HSE06 on r2SCAN+rVV10 geometries gives a CuInP$_{2}$Se$_{6}$ monolayer with the CuInP$_{2}$S$_{6}$ prototype structure (at -1% biaxial strain, relaxed from a polar start, dipole pointing up) (remark: not checked against measurements) an out-of-plane 2D polarization (positive upward) of 3.33 pC/m and an electrostatic potential step (vacuum above minus below) of 0.376 V.